- the gas-phase reaction Sn(iPr)(NMe2)3 + H2O → Sn(iPr)(NMe2)2(OH) + HNMe2: ωB97M-V//PBE0-D3(BJ) (remark: not checked against measurements; the reactants first form a complex; the barrier from the reactants' complex may be much higher) Δ‡H (one step, 298 K, from separated reactants) -0.7 kJ/mol, single-step activation free energy from separated reactants at 298 K and 1 bar 48 kJ/mol, single-step activation free energy from separated reactants at 500 K and 1 bar 79 kJ/mol, single-step activation free energy from separated reactants at 700 K and 1 bar 109 kJ/mol
- the gas-phase reaction TaF4(NiPr2) → TaF4(NHiPr) + propene: r2SCAN-D4//PBE0-D3(BJ) (remark: not checked against measurements) enthalpy of activation at 298 K (one step) 224.6 kJ/mol
- gas-phase reaction Si(OCH3)3(CH2CH2CH3) + Si(OH)3(Si(OH)3) → Si(OCH3)2(Si(OH)3)(CH2CH2CH3) + Si(OH)3(OCH3), second reactant: a molecular model of an oxygen vacancy, which is an Si-Si bond; surface modeled: silica: ωB97M-V//ωB97X-D3(BJ) (remark: not checked against measurements) Δ‡H at 298 K (singlet PES, referenced to separated reactants) 112.4 kJ/mol
- gas-phase reaction ZnMe(NiPr2) → ZnHMe + iPrN=CMe2: ωB97M-V//PBE0-D3(BJ) (remark: not checked against measurements) enthalpy of activation at 298 K (one step) 163.8 kJ/mol, single-step barrier height in Gibbs free energy at 298 K and 1 bar 167 kJ/mol, single-step barrier height in Gibbs free energy at 500 K and 1 bar 167 kJ/mol, single-step barrier height in Gibbs free energy at 700 K and 1 bar 168 kJ/mol
- MoF6 + N2H4 → Mo(NH2NH)F5 + HF (gas-phase protonolysis): r2SCAN-D4//ωB97X-D3(BJ) (remark: the same calculation in ωB97M-V missed its lab check on activation energies) Δ‡H at 298 K (singlet PES, referenced to separated reactants) 12.9 kJ/mol
- NbF5 + SiH(CH3)3 → NbHF4 + SiF(CH3)3 (gas-phase ligand exchange): ωB97M-V//ωB97X-D3(BJ) (remark: not checked against measurements) Δ‡H at 298 K (singlet PES, referenced to separated reactants) 47.1 kJ/mol
- the gas-phase oxidative addition CoCp(CO) + HCl → CoHCpCl(CO): PW6B95-D3(BJ)//ωB97X-D3(BJ) (remark: the same calculation in ωB97M-V missed its lab check on activation energies) TS enthalpy relative to isolated reactants (triplet surface, T = 298 K) 38.1 kJ/mol
- gas-phase reaction MoCl5 + H2O → MoCl4(OH) + HCl: PBE0-D3(BJ) (remark: not checked against measurements; the barrier from the reactants' complex may be much higher) Δ‡H (one step, 298 K, from separated reactants) 15.7 kJ/mol, activation entropy ΔS‡ at 298 K and 1 bar, elementary step, referenced to the isolated reactants -145 J/(mol K)
- gas-phase abstraction TiCpCl3 + SiH3 → TiCpCl2 + SiH3Cl: PW6B95-D3(BJ)//ωB97X-D3(BJ) (remark: the same calculation in ωB97M-V missed its lab check on activation energies) H(TS) − H(separated reactants) at 298 K on the doublet (S = 1/2) surface -9.7 kJ/mol
- the gas-phase protolysis Co(CH2CHCH2)(CO)3 + HCOOH → Co(HCOO)(CO)3 + CH3CHCH2: PW6B95-D3(BJ)//ωB97X-D3(BJ) (remark: the same calculation in ωB97M-V missed its lab check on activation energies) TS enthalpy relative to isolated reactants (triplet surface, T = 298 K) 67.1 kJ/mol
- SiHCl3 + Zn(C2H5)2 → SiHCl2CH2CH3 + Zn(C2H5)Cl (gas-phase ligand exchange): r2SCAN-D4//ωB97X-D3(BJ) (remark: not checked against measurements) Δ‡H at 298 K (singlet PES, referenced to separated reactants) 61.4 kJ/mol
- BCl3 + SiH2Cl2 → BHCl2 + SiHCl3 (gas-phase ligand exchange): PBE0-D3(BJ)//ωB97X-D3(BJ) (remark: not checked against measurements) Δ‡H at 298 K (singlet PES, referenced to separated reactants) 77.7 kJ/mol
- reaction of NiCl2 with Si2H6 to form Ni(SiH3)Cl and SiH3Cl in the gas phase: CCSD(T)//ωB97X-D3(BJ) (ωB97X-V for some structures) (remark: not checked against measurements; the saddle lies below the separated products; a large T1 diagnostic; its basis overbinds saddles with such heavy atoms, so the barrier is probably too low) TS enthalpy relative to isolated reactants (triplet surface, T = 298 K) 44.9 kJ/mol
- the gas-phase silylation MoO2Br2 + SiHCl3 → MoO2(SiCl3)Br + HBr: PW6B95-D3(BJ)//ωB97X-D3(BJ) (remark: not checked against measurements) Δ‡H at 298 K (singlet PES, referenced to separated reactants) 166.3 kJ/mol
- vapor-phase H2 addition to MoO2Br2 producing Mo(OH)2Br2: CCSD(T)//ωB97X-D3(BJ) (remark: not checked against measurements; its basis overbinds saddles with such heavy atoms, so the barrier is probably too low) Δ‡H at 298 K (singlet PES, referenced to separated reactants) 208.6 kJ/mol
- gas-phase reaction of Co(CH2CHCH2)(CO)2 with NH3 giving the oxidative-addition product CoH(CH2CHCH2)(NH2)(CO)2: ωB97M-V//ωB97X-D3(BJ) (remark: this method missed its lab check on activation energies) Δ‡H at 298 K (singlet PES, referenced to separated reactants) 141.3 kJ/mol
- MoCl5 + H2O2 → Mo(OOH)Cl4 + HCl (gas-phase protonolysis): ωB97M-V//ωB97X-D3(BJ) (remark: this method missed its lab check on activation energies) H(TS) − H(separated reactants) at 298 K on the doublet (S = 1/2) surface 18.5 kJ/mol
- vapor-phase abstraction reaction of SiH4 with oxygen atoms producing SiH3 and OH: r2SCAN-D4//ωB97X-D3(BJ) (remark: the same calculation in ωB97M-V missed its lab check on activation energies; a structure keeps a stray imaginary mode) TS enthalpy relative to isolated reactants (triplet surface, T = 298 K) -26.4 kJ/mol
- the gas-phase insertion SiF4 + SiH2 → SiH2FSiF3: ωB97M-V//ωB97X-D3(BJ) (remark: this method missed its lab check on activation energies) Δ‡H at 298 K (singlet PES, referenced to separated reactants) 10.5 kJ/mol
- gas-phase ligand-exchange reaction HfI4 + SiH3N(CH3)2 → Hf(N(CH3)2)I3 + SiH3I: PW6B95-D3(BJ)//ωB97X-D3(BJ) (remark: not checked against measurements) Δ‡H at 298 K (singlet PES, referenced to separated reactants) 25.2 kJ/mol
- SnCl4 + SiH2Cl2 → SnHCl3 + SiHCl3 (gas-phase ligand exchange): PBE0-D3(BJ)//ωB97X-D3(BJ) (remark: not checked against measurements) Δ‡H at 298 K (singlet PES, referenced to separated reactants) 113.9 kJ/mol
- the gas-phase reaction Sc(N(CH3)2)3 → ScH(N(CH3)2)2 + CH3NCH2: ωB97M(2)//PBE0-D3(BJ) (remark: the same calculation in ωB97M-V missed its lab check on main-group barriers; the saddle lies below the separated products) activation enthalpy at 298 K (one step) 112.2 kJ/mol
- gas-phase addition MoO2(acac)2 + SiH4 → MoH(O)(SiH3O)(acac)2, acac: acetylacetonate: r2SCAN-D4//ωB97X-D3(BJ) (remark: not checked against measurements) Δ‡H at 298 K (singlet PES, referenced to separated reactants) 107.4 kJ/mol
- RuF5 + SiH2Cl2 → RuClF4 + SiH2ClF (gas-phase ligand exchange): r2SCAN-D4//ωB97X-D3(BJ) (remark: not checked against measurements) ΔH‡(298 K) from separated reactants on the quartet surface -61.2 kJ/mol
- gas-phase reaction Sc(acac)3 → Sc(CH3C(O)CHC(CH2)O)(acac) + Hacac, Hacac: acetylacetone (enol), acac: acetylacetonate: ωB97M(2)//ωB97M-V (remark: the same calculation in ωB97M-V missed its lab check on main-group barriers; the saddle lies below the separated products) activation enthalpy at 298 K (one step) 181.3 kJ/mol
- gas-phase reaction GaH3 + H2O → GaH2(OH) + H2: ωB97M(2)//PBE0-D3(BJ) (remark: not checked against measurements; the barrier from the reactants' complex may be much higher) Δ‡H (one step, 298 K, from separated reactants) 46.0 kJ/mol
- the gas-phase reaction TaCl4(NEt2) → TaHCl4 + EtN=CHMe: CCSD(T)//PBE0-D3(BJ) (remark: not checked against measurements; the saddle lies below the separated products) enthalpy of activation at 298 K (one step) 177.9 kJ/mol
- gas-phase reaction WO2Cl2 + HF → WO2FCl + HCl: PBE0-D3(BJ) (remark: not checked against measurements; the barrier from the reactants' complex may be much higher) Δ‡H (one step, 298 K, from separated reactants) 39.4 kJ/mol, activation entropy ΔS‡ at 298 K and 1 bar, elementary step, referenced to the isolated reactants -142 J/(mol K)
- the gas-phase reaction AsH2Ph → AsH + C6H6: ωB97M(2)//PBE0-D3(BJ) (remark: not checked against measurements; the program warned about an electronic state; the products need a change of spin) enthalpy of activation at 298 K (one step) 190.0 kJ/mol
- gas-phase reaction BiH2(NMe2) → BiH3 + MeN=CH2: ωB97M(2)//PBE0-D3(BJ) (remark: not checked against measurements) enthalpy of activation at 298 K (one step) 269.9 kJ/mol
- gas-phase protolysis MoOF4 + HN(CH3)2 → MoO(N(CH3)2)F3 + HF: PBE0-D3(BJ)//ωB97X-D3(BJ) (remark: the same calculation in ωB97M-V missed its lab check on activation energies) Δ‡H at 298 K (singlet PES, referenced to separated reactants) 18.7 kJ/mol
- WF6 + SiH2Cl2 → WClF5 + SiH2ClF (gas-phase ligand exchange): PBE0-D3(BJ)//ωB97X-D3(BJ) (remark: not checked against measurements) Δ‡H at 298 K (singlet PES, referenced to separated reactants) 121.0 kJ/mol